breaking of the germanium-germanium bond in GeH2(GeH3)-GeH3 (a molecular model of germanium) by the OH⁻ ion in water, without additional explicit water molecules, etchant 1 mol L⁻¹, associative route / LC-ωPBE-D3(BJ)/SMD//B3LYP-D4 (remark: this method missed its lab check; with so few waters the barrier may be far off; ωB97M-V's barriers for Ge and SiGe are far above those from measured etch rates) / Gibbs free energy barrier at 25 °C (largest rise from the reactants or any preceding minimum): 87.6 kJ/mol / per-bond log10 TST rate (rate in s⁻¹) for 1 M etchant at T = 25 °C: -2.6
wet-etch cleavage of the Si-C bond of SiF3-CF3 by F⁻ in water (cluster stand-in for an as-deposited or plasma-exposed low-k film), plus 3 explicit H2O, etchant conc. 1 M, proceeding associatively / r²SCAN-D4/SMD//B3LYP-D4 (remark: this method missed its lab check) / Gibbs free energy barrier at 25 °C (largest rise from the reactants or any preceding minimum): 113.5 kJ/mol / per-bond log10 TST rate (rate in s⁻¹) for 1 M etchant at T = 25 °C: -7.1
the aqueous cleavage of the Si-Si bond of SiHF2-SiH3 (a cluster model of silicon) by HF2⁻ with NH4⁺, 3 further explicit waters, etchant at 1 mol/L, its parts already together, an alternative to the lowest path found, associative path / ωB97M-V/C-PCM//B3LYP-D4 (remark: this method missed its lab check) / Gibbs free energy barrier at 25 °C (largest rise from the reactants or any preceding minimum): 78.4 kJ/mol
aqueous HF + H3O⁺ etch step on an oxidized Hf nitride surface (cluster HfF3-NH2, Hf-N bond broken), 3 more waters included explicitly, 1 mol dm⁻³ etchant with its components already associated, metal first takes up the new ligand / ωB97M-V/SMD//B3LYP-D4 (remark: this method missed its lab check; the metal has fewer neighbors than in many solids, so may react far more easily than its film; the metal may hold too few waters; ωB97M-V's barriers on metals are below measured ones) / Gibbs free energy barrier at 25 °C (largest rise from the reactants or any preceding minimum): 47.0 kJ/mol / lg(k/s⁻¹) per bond from Eyring theory at 25 °C and c(preassociated etchant) = 1 mol/L: 4.6
wet-chemical step in which aqueous OH⁻ breaks the Si-Br bond on post-halogen-etch silicon (modeled as the cluster Si(SiH3)3-Br), 1 extra explicit H2O, 1 M etchant, direct path, no adduct / LC-ωPBE-D3(BJ)/SMD//B3LYP-D4 (remark: this method missed its lab check; rough, as its top isn't a saddle; with so few waters the barrier may be far off) / Gibbs free energy barrier at 25 °C (largest rise from the reactants or any preceding minimum): 33.0 kJ/mol / per-bond log10 TST rate (rate in s⁻¹) for 1 M etchant at T = 25 °C: 7.0
the aqueous cleavage of the Ge-H bond of GeH3-H by OH⁻ with N(CH3)4⁺, 3 further explicit waters, etchant at 1 mol/L, its parts already together, associative path / ωB97M-V/SMD//B3LYP-D4 (remark: this method missed its lab check; rough, as its top isn't a saddle; ωB97M-V's barriers for Ge and SiGe are far above those from measured etch rates) / Gibbs free energy barrier at 25 °C (largest rise from the reactants or any preceding minimum): 112.4 kJ/mol / lg(k/s⁻¹) per bond from Eyring theory at 25 °C and c(preassociated etchant) = 1 mol/L: -6.9
Al-N bond cleavage of cluster Al(OH)2(H2O)-NHAl(OH)2(H2O) (modelling AlN) by aqueous oxalic acid, 3 additional explicit waters, etchant concentration 1 mol/L, via initial coordination of the entering group to the metal / r²SCAN-D4/SMD//B3LYP-D4 (remark: this method missed its lab check; the metal has fewer neighbors than in many solids, so may react far more easily than its film; the metal may hold too few waters; ωB97M-V's barriers on metals are below measured ones; forms with a further bridge, which can be much lower, were left out) / Gibbs free energy barrier at 25 °C (largest rise from the reactants or any preceding minimum): 68.5 kJ/mol / per-bond log10 TST rate (rate in s⁻¹) for 1 M etchant at T = 25 °C: 0.8
the aqueous cleavage of the Si-Sb bond of Si(OH)3-SbH2 (a cluster model of antimony-doped silicon) by OH⁻, 3 further explicit waters, etchant at 1 mol/L, associative path / ωB97M-V/SMD//B3LYP-D4 (remark: this method missed its lab check) / Gibbs free energy barrier at 25 °C (largest rise from the reactants or any preceding minimum): 51.2 kJ/mol / per-bond log10 TST rate (rate in s⁻¹) for 1 M etchant at T = 25 °C: 3.8 / log k2 (Eyring, per bond, k2 in M⁻¹ s⁻¹, 25 °C, infinite dilution): 6.2
hydrolysis of the Si–N bond in the SiBN cluster model SiF3-NHBH2 by H2O in aqueous solution, associative reaction in pure water with 3 more waters included explicitly / DLPNO-CCSD(T)/CBS//B3LYP-D4 plus ωB97M-V/SMD solvation (remark: this method missed its lab check; ωB97M-V's Si-N barriers are far below those from measured etch rates) / Gibbs free energy barrier at 25 °C (largest rise from the reactants or any preceding minimum): 61.7 kJ/mol / log₁₀(k_TST/s⁻¹) per bond (pure H₂O, 25 °C): 2.0
the aqueous cleavage of the Ga-O bond of Ga(OH)2(H2O)-OSn(OH)3 (a cluster model of an oxide of In, Ga, Zn or Sn, such as IGZO or ITO) by H2O2 (keeping its O-O bond), 3 further explicit waters, etchant at 1 mol/L, an alternative to the lowest path found, direct path with no adduct / ωB97M-V/SMD//B3LYP-D4 (remark: this method missed its lab check; the metal has fewer neighbors than in many solids, so may react far more easily than its film; the metal may hold too few waters; ωB97M-V's barriers on metals are below measured ones; forms with a further bridge, which can be much lower, were left out) / Gibbs free energy barrier at 25 °C (largest rise from the reactants or any preceding minimum): 50.7 kJ/mol
aqueous-phase H2SO5 oxidation of the Ge-H bond in GeH3-H, 3 extra explicit H2O, preassociated etchant at 1 mol/L, concerted oxidation / ωB97M-V/SMD//B3LYP-D4 (remark: this method missed its lab check; B3LYP-D4 and ωB97M-V disagree, so the saddle may be misplaced; probably too high, as this functional overestimates saddles with a long O-O bond; ωB97M-V's barriers for Ge and SiGe are far above those from measured etch rates) / Gibbs free energy barrier at 25 °C (largest rise from the reactants or any preceding minimum): 132.0 kJ/mol / lg(k/s⁻¹) per bond from Eyring theory at 25 °C and c(preassociated etchant) = 1 mol/L: -10.3
aqueous cleavage of the Si-H bond of SiH(CH3)2-H (a cluster model of hydrogen-rich SiC or SiCO) by HF, 3 additional explicit water molecules, 1 M etchant, direct pathway without adduct formation / ωB97M-V/SMD//B3LYP-D4 (remark: this method missed its lab check) / Gibbs free energy barrier at 25 °C (largest rise from the reactants or any preceding minimum): 107.1 kJ/mol / per-bond log10 TST rate (rate in s⁻¹) for 1 M etchant at T = 25 °C: -6.0 / log k2 (Eyring, per bond, k2 in M⁻¹ s⁻¹, 25 °C, infinite dilution): -6.0
reaction Si(CH3)(NH2)2-NHSiH3 + HF + HCl (aq, Si-N cleavage, SiCN cluster model), 3 additional explicit water molecules, 1 M preassociated etchant, alternative associative pathway, not the lowest path found / PBE0-D3(BJ)/SMD//B3LYP-D4 (remark: this method missed its lab check; ωB97M-V's Si-N barriers are far below those from measured etch rates) / Gibbs free energy barrier at 25 °C (largest rise from the reactants or any preceding minimum): 47.5 kJ/mol
oxidation of the Ge–Si bond in SiGe (modeled by the cluster GeH3-SiH3) by H2O2 combined with NH3 in aqueous solution, 3 additional explicit waters, 1 M preassociated etchant, alternative (not the lowest) path, one-step oxidation / ωB97M-V/C-PCM//B3LYP-D4 (remark: this method missed its lab check; ωB97M-V's barriers for Ge and SiGe are far above those from measured etch rates) / Gibbs free energy barrier at 25 °C (largest rise from the reactants or any preceding minimum): 96.9 kJ/mol
H3O⁺-mediated Si–N bond hydrolysis in SiF3–NHCH3 (SiCN cluster model) in aqueous solution, plus 3 explicit H2O, etchant conc. 1 M, proceeding associatively / PBE0-D3(BJ)/SMD//B3LYP-D4 (remark: this method missed its lab check; probably too high, as the hydronium must stay beside the bond; ωB97M-V's Si-N barriers are far below those from measured etch rates) / Gibbs free energy barrier at 25 °C (largest rise from the reactants or any preceding minimum, including off-path minima): 57.8 kJ/mol / per-bond log10 TST rate (rate in s⁻¹) for 1 M etchant at T = 25 °C: 2.7
aqueous cleavage of the Si-Si bond of SiH-Si at a corner of a ten-atom cage cut from silicon and capped with H, as on a (111) face (a cluster model of silicon) by HF with H3O⁺, direct mechanism with no adduct intermediate, 3 additional explicit waters, preformed etchant complex at 1 mol/L / LC-ωPBE-D3(BJ)/SMD//B3LYP-D4 (remark: this method missed its lab check) / Gibbs free energy barrier at 25 °C (largest rise from the reactants or any preceding minimum): 173.0 kJ/mol / lg(k/s⁻¹) per bond from Eyring theory at 25 °C and c(preassociated etchant) = 1 mol/L: -17.5
the aqueous cleavage of the Si-O bond of Si(C(CH3)3)(OH)2-OSiH3 (a cluster model of a low-k film or a silane's monolayer) by HF with H3O⁺, 3 further explicit waters, etchant at 1 mol/L, its parts already together, associative path / ωB97M-V/SMD//B3LYP-D4 (remark: this method missed its lab check) / Gibbs free energy barrier at 25 °C (largest rise from the reactants or any preceding minimum): 75.6 kJ/mol / lg(k/s⁻¹) per bond from Eyring theory at 25 °C and c(preassociated etchant) = 1 mol/L: -0.4
the aqueous cleavage of the W-O bond of WO2(OH)-OWO2OH (a cluster model of WO3) by water, 1 further explicit water, in pure water, hydrolysis / LC-ωPBE-D3(BJ)/SMD//B3LYP-D4 (remark: this method missed its lab check; the metal has fewer neighbors than in many solids, so may react far more easily than its film; the metal may hold too few waters; ωB97M-V's barriers on metals are below measured ones; forms with a further bridge, which can be much lower, were left out) / Gibbs free energy barrier at 25 °C (largest rise from the reactants or any preceding minimum): 36.9 kJ/mol / log₁₀(k_TST/s⁻¹) per bond (pure H₂O, 25 °C): 6.3
F⁻-induced scission of the Ga–O bond of Ga(OH)2(H2O)-OSi(OH)3 (a model cluster for Ga silicate) in water, pathway other than the lowest located, new ligand first coordinates at the metal center, 3 additional waters treated explicitly, 1 molar etchant / PBE0-D3(BJ)/SMD//B3LYP-D4 (remark: this method missed its lab check; the metal has fewer neighbors than in many solids, so may react far more easily than its film; the metal may hold too few waters; ωB97M-V's barriers on metals are below measured ones; forms with a further bridge, which can be much lower, were left out) / Gibbs free energy barrier at 25 °C (largest rise from the reactants or any preceding minimum): 54.4 kJ/mol
the aqueous cleavage of the Si-C bond of Si(OH)3-CH3 (a cluster model of a low-k organosilicate) by HF, 2 further explicit waters, etchant at 1 mol/L, an alternative to the lowest path found, associative path / r²SCAN-D4/SMD//B3LYP-D4 (remark: this method missed its lab check) / Gibbs free energy barrier at 25 °C (largest rise from the reactants or any preceding minimum): 152.8 kJ/mol
HF-induced Si–H bond rupture in SiH2(OH)-H in aqueous media, plus 3 explicit H2O, etchant conc. 1 M, proceeding associatively / DLPNO-CCSD(T)/CBS//B3LYP-D4 plus ωB97M-V/SMD solvation (remark: this method missed its lab check) / Gibbs free energy barrier at 25 °C (largest rise from the reactants or any preceding minimum): 71.0 kJ/mol / per-bond log10 TST rate (rate in s⁻¹) for 1 M etchant at T = 25 °C: 0.3
aqueous-phase H2SO5 oxidation of the Si-H bond in SiF3-H, microsolvated by 3 additional waters, 1 M etchant with its components preassociated, oxidation via a stepwise route / ωB97M-V/C-PCM//B3LYP-D4 (remark: this method missed its lab check) / Gibbs free energy barrier at 25 °C (largest rise from the reactants or any preceding minimum): 117.2 kJ/mol / lg(k/s⁻¹) per bond from Eyring theory at 25 °C and c(preassociated etchant) = 1 mol/L: -7.7
W–O bond cleavage in WO2(OH)-OWO2OH (a cluster model of WO3) by F⁻ in aqueous solution, +1 explicit H₂O, etchant 1 mol/L, metal coordinates the incoming group first / ωB97M-V/C-PCM//B3LYP-D4 (remark: this method missed its lab check; rough, as its top isn't a saddle; the metal has fewer neighbors than in many solids, so may react far more easily than its film; the metal may hold too few waters; with so few waters the barrier may be far off; ωB97M-V's barriers on metals are below measured ones; forms with a further bridge, which can be much lower, were left out) / Gibbs free energy barrier at 25 °C (largest rise from the reactants or any preceding minimum): 40.9 kJ/mol / per-bond log10 TST rate (rate in s⁻¹) for 1 M etchant at T = 25 °C: 5.6
aqueous oxidation of the Ge-Ge bond of Ge(OH)2-Ge on an edge of a ten-atom cage cut from germanium and capped with H, as on a (100) face (a cluster model of germanium) by H2O2, 3 additional explicit water molecules, 1 M etchant, single-step oxidation / LC-ωPBE-D3(BJ)/SMD//B3LYP-D4 (remark: this method missed its lab check; ωB97M-V's barriers for Ge and SiGe are far above those from measured etch rates) / Gibbs free energy barrier at 25 °C (largest rise from the reactants or any preceding minimum): 150.1 kJ/mol / per-bond log10 TST rate (rate in s⁻¹) for 1 M etchant at T = 25 °C: -13.5
Si-Si bond oxidation by H2SO5 in water (silicon cluster model SiF3-SiH3), microsolvated by 3 additional waters, 1 M etchant with its components preassociated, oxidation via a stepwise route / PBE0-D3(BJ)/SMD//B3LYP-D4 (remark: this method missed its lab check) / Gibbs free energy barrier at 25 °C (largest rise from the reactants or any preceding minimum): 62.5 kJ/mol / lg(k/s⁻¹) per bond from Eyring theory at 25 °C and c(preassociated etchant) = 1 mol/L: 1.8
breaking of the Ga-N bond in a cluster model of GaN, Ga(OH)F(H2O)-NHGa(OH)2(H2O), by HF with H3O⁺ participation in the aqueous phase, 3 more waters included explicitly, 1 mol dm⁻³ etchant with its components already associated, metal first takes up the new ligand / PBE0-D3(BJ)/SMD//B3LYP-D4 (remark: this method missed its lab check; the metal has fewer neighbors than in many solids, so may react far more easily than its film; the metal may hold too few waters; ωB97M-V's barriers on metals are below measured ones; forms with a further bridge, which can be much lower, were left out) / Gibbs free energy barrier at 25 °C (largest rise from the reactants or any preceding minimum): 82.5 kJ/mol / lg(k/s⁻¹) per bond from Eyring theory at 25 °C and c(preassociated etchant) = 1 mol/L: -1.7
aqueous-phase Si–O bond scission in the SiO2 cluster model Si(OH)F2-OSi(OH)3 by HO2⁻ without O–O cleavage in the anion, 3 additional explicit H₂O, etchant at 1 mol L⁻¹, alternative pathway (associative) rather than the lowest found / ωB97M-V/C-PCM//B3LYP-D4 (remark: this method missed its lab check) / Gibbs free energy barrier at 25 °C (largest rise from the reactants or any preceding minimum): 84.0 kJ/mol
the aqueous cleavage of the Sc-O bond of ScF2(H2O)-OSc(OH)2(H2O) (a cluster model of Sc2O3) by acid hydrolysis with H3O⁺, 3 further explicit waters, etchant at 1 mol/L, hydrolysis / LC-ωPBE-D3(BJ)/SMD//B3LYP-D4 (remark: this method missed its lab check; the metal has fewer neighbors than in many solids, so may react far more easily than its film; the metal may hold too few waters; ωB97M-V's barriers on metals are below measured ones; forms with a further bridge, which can be much lower, were left out) / Gibbs free energy barrier at 25 °C (largest rise from the reactants or any preceding minimum): 47.6 kJ/mol / per-bond log10 TST rate (rate in s⁻¹) for 1 M etchant at T = 25 °C: 4.5
the aqueous cleavage of the Si-Si bond of Si(OH)3-SiH2BH3⁻ (a cluster model of boron-doped silicon) by water, 3 further explicit waters, in pure water, associative path / ωB97M-V/C-PCM//B3LYP-D4 (remark: this method missed its lab check) / Gibbs free energy barrier at 25 °C (largest rise from the reactants or any preceding minimum): 165.8 kJ/mol / log₁₀(k_TST/s⁻¹) per bond (pure H₂O, 25 °C): -16.3
cleavage of the Ge–O bond by H3PO4 in water for the Ge(OH)3-OGe(OH)3 cluster model of GeO2, 1 explicit waters added, 1 mol/L etchant, associative (A) path, not the lowest-lying path found / ωB97M-V/C-PCM//B3LYP-D4 (remark: this method missed its lab check) / Gibbs free energy barrier at 25 °C (largest rise from the reactants or any preceding minimum): 40.5 kJ/mol
the aqueous cleavage of the Si-O bond of SiF-O at a corner of the prism Si6O9, on the edge between its two triangles, whose other corners bear H (a cluster model of SiO2) by HF, 3 further explicit waters, etchant at 1 mol/L, associative path / r²SCAN-D4/SMD//B3LYP-D4 (remark: this method missed its lab check) / Gibbs free energy barrier at 25 °C (largest rise from the reactants or any preceding minimum): 46.2 kJ/mol / per-bond log10 TST rate (rate in s⁻¹) for 1 M etchant at T = 25 °C: 4.7
HCl-assisted H2O2 oxidation of the Si-Si bond of the Si model cluster Si(SiH3)2F-SiH3 in aqueous solution, 3 extra explicit H2O, preassociated etchant at 1 mol/L, concerted oxidation / ωB97M-V/SMD//B3LYP-D4 (remark: this method missed its lab check) / Gibbs free energy barrier at 25 °C (largest rise from the reactants or any preceding minimum): 103.4 kJ/mol / lg(k/s⁻¹) per bond from Eyring theory at 25 °C and c(preassociated etchant) = 1 mol/L: -5.3